DFT results

O trapped at a vacancy in Cu (Fm-3m) (O adjacent to 4 Cu) was studied in DFT (r2SCAN), where its O vibrational energy ħω (lowest of three modes, frozen host lattice) equals 28 meV, its second-lowest of the three local vibrational mode energies of O (host atoms fixed) equals 38 meV and its highest vibrational mode energy ħω of O (host atoms fixed) equals 38 meV.
P in place of one Al atom 5.7 Å below the Al-terminated NiAl(100) surface was studied in RPBE on rescaled rev-vdW-DF2 geometries (remark: the same calculation in rev-vdW-DF2 missed its lab check on pure metals; the clean slab may be magnetic; run without spin, though it may be magnetic), where its E_form(P_Al) with respect to PH3(g) − 3/2 H2(g) and solid Al equals 1.35 eV.
Within CCSD(T)//ωB97X-D3(BJ), the gas-phase dissociative electron attachment e⁻ + BF2(OH2) → BF(OH2) + F⁻ (remark: not checked against measurements; a ligand is only loosely held, with no true bond) is found to have a thermochemical reaction threshold ΔE(0 K) of 1.53 eV.
Within DD-PBE0 on HSE06 geometries, Cu substituting for Ti in rutile TiO2 (charge -2, spin 1/2, about C2h symmetry, nucleus: Cu with 6 O at 1.97 to 2.10 Å, part of the defect and with the most spin) is found to have a local spin population from Voronoi analysis of 0.710 electrons.
The reaction La* + 3 Cl* + 2 NH3(g) → La vacancy + LaCl3(NH3)2(g) at a top La atom (originally bonded to 8 Cl) on (10-10) LaCl3 surface (1.96 nm² supercell) was studied in ωB97M-V//r2SCAN+rVV10 (remark: not checked against measurements), where its energy of the overall reaction per atom removed equals 3.07 eV.
a single Ir adatom on Ir(110)-(1×2), with missing rows was studied in transition-state theory on r2SCAN+rVV10 (remark: this method missed its lab check on barriers), where its hopping rate per path in the second easiest direction at 25 °C equals 4.3e-14 s⁻¹, its hopping rate per path in the second easiest direction at 100 °C equals 5.8e-09 s⁻¹, its hopping rate per path in the second easiest direction at 250 °C equals 0.0041 s⁻¹ and its hopping rate per path in the second easiest direction at 400 °C equals 7.2 s⁻¹.
Er on Zn's site in wurtzite ZnO (P63mc) (charge +1, no free-carrier scattering, 1e20 defects/cm³) was studied in r2SCAN + T-matrix and Boltzmann transport (remark: this method missed its lab check on dopants that give free carriers; the defect's scattering is probably a little low), where its phonon thermal conductivity normal to the c-axis at 300 K equals 26.2 W/(m·K) and its c-axis lattice thermal conductivity κL at 300 K equals 27.2 W/(m·K).
the aqueous cleavage of the Si-O bond of Si(C2H5)(OH)2-OSiH3 (a cluster model of a low-k film or a silane's monolayer) by HF with H3O⁺ (explicit solvation by 3 extra waters, 1 molar etchant in preassociated form, associative channel) was studied in ωB97M-V/SMD//B3LYP-D4 (remark: this method missed its lab check), where its relative electronic energy of the pre-reactive complex (separated reactants set to zero) equals -46.6 kJ mol⁻¹, its relative electronic energy of TS1 (Si–F formation and 3 H transfers, separated reactants taken as zero) equals -2.0 kJ mol⁻¹, its Eel(INT1, adduct) − Eel(separated reactants) equals -53.1 kJ mol⁻¹, its relative electronic energy of TS2 (H transfer, separated reactants as zero) equals -12.7 kJ mol⁻¹, its electronic energy of the adduct intermediate IM2 with respect to the separated reactants equals -25.0 kJ mol⁻¹ and its Eel(TS3, Si–O breaking and H transfer) − Eel(separated reactants) equals -18.9 kJ mol⁻¹.
Within ωB97M-V//ωB97X-D3(BJ), the reaction TeO2Br2⁺(g) → TeO2Br(g) + Br⁺(g) (remark: not checked against measurements) is found to have a ΔE of dissociation at 0 K of 2.67 eV.
An O atom (neighbours Ga at 1.79 Å (which has 4 O), Ga at 1.91 Å (5 O), Ga at 2.19 Å (4 O); 2.47 Å from the defect) at an O vacancy holding one H (charge -1; as H on metal; the missing O was bonded to 3 Ga; nearest metals Ga at 1.7 Å, Ga at 1.9 Å, Ga at 2.2 Å, Ga at 2.7 Å and Ga at 3.2 Å) in Ga2O3 in the amorphous phase was studied in HSE06 ΔSCF on r2SCAN geometries (remark: not checked against measurements; a learned potential made the glass; metals trap two of the electrons, and in HSE06 such forms are almost never as stable as charge +1; without the cell's charged background, about 0.2 eV higher per unit of positive charge), where its O 1s binding energy relative to the average for oxygen in the defect-free film equals -0.94 eV.
Within PBEsol ΔSCF on r2SCAN+rVV10 geometries, an N atom (in C8H25N4Sn; bonded to 2 C and Sn, and to Hf of the surface) of reacted Sn(NMe2)4 (turned into C8H25N4Sn (with H from the slab, on Hf and O)) on amorphous HfO2 surface with OH at an areal density of 6.7 nm⁻² (coverage = 0.84/nm2) (remark: its lab check passed, but had no case like this; one small patch, and a learned potential made the glass; other products may be lower) is found to have a N 1s core-level binding energy (CLBE, from the surface's pre-adsorption vacuum level, aligned to one measured peak) of 402.79 eV.
SiH2(NEt2)2 adsorbed on β-Si3N4(0001) with 6.0 OH and 6.0 NH per nm² (undissociated, 0.67 molecules/nm²) was studied in r2SCAN+rVV10 (remark: the surface is metastable, as it has a lower form), where its deformation energy of the surface equals 0.30 eV, its adsorbate strain energy (distortion/interaction analysis) equals 0.19 eV, its interaction energy of the deformed adsorbate and surface equals -1.37 eV and its non-local van der Waals contribution to the adsorption energy equals -0.53 eV.
Within DFT (r2SCAN), an O vacancy (charge +1; the missing O was bonded to 1 Ga and 2 Zn; nearest metals Ga at 1.7 Å, Zn at 1.9 Å, Zn at 2.3 Å, Zn at 3.3 Å and Zn at 3.6 Å) in amorphous Ga-Zn oxide (Ga:Zn = 1:5) (remark: not checked against measurements; a learned potential made the glass; the structure isn't a minimum in HSE06; this form is never the stable one in HSE06) is found to have a root-mean-square width of the entire electron spin resonance spectrum arising from indium, gallium and hydrogen hyperfine interactions of 69.2 mT, a standard deviation of the complete electron paramagnetic resonance line shape from hyperfine coupling to all indium, gallium and hydrogen nuclei but the single largest contributor of 0.6 mT and a spin participation ratio (as a fraction of a cell of about 150 atoms) of 0.046.
Within scalar-relativistic MP2, a single gas-phase pair of neutral Zn and Se atoms (head-on approach along the lowest potential curve found, at the stated c.m. energy) (remark: not checked against measurements) is found to have a closest-approach distance at 1 eV of 1.751 angstrom, a closest-approach distance at 3 eV of 1.652 angstrom, a closest-approach distance at 10 eV of 1.472 angstrom, a closest-approach distance at 30 eV of 1.256 angstrom, a closest-approach distance at 100 eV of 1.005 angstrom and a closest-approach distance at 300 eV of 0.799 angstrom.
atomic O adsorbed on fluorinated rutile GeO2(110), with 5.6 terminal F and 5.6 bridging F per nm² (coverage 0.93 per nm²) was studied in r2SCAN+rVV10, where its deformation energy of the surface equals 2.41 eV, its interaction energy of the deformed adsorbate and surface equals -2.90 eV, its non-local van der Waals contribution to the adsorption energy equals -0.13 eV, its change in zero-point vibrational energy on adsorption equals 0.10 eV and its maximum adsorbate vibrational wavenumber (harmonic approximation) equals 1011 1/cm.
Within RPBE on r2SCAN geometries, interstitial Ir in amorphous TiN (initially placed in the largest voids and relaxed, averaged over sites) (remark: the same calculation in r2SCAN missed its lab check; a learned potential made the glass; single hops understate the barrier to diffusion) is found to have an energy barrier of the most facile single hop of 2.16 eV and an insertion energy at the transition state of the easiest hop, with respect to bulk Ir of 3.16 eV.